Within MACE-MPA-0 (machine-learned potential), the (1 0 0) facet of Sr5N2Se2 in C2/m, no. 12 (11.5 Å film) is found to have a surface energy of 0.34 J/m2. Within MS2, Pt is found to have a density of states within about 0.4 eV of the Fermi level of 1.470 states/eV per atom.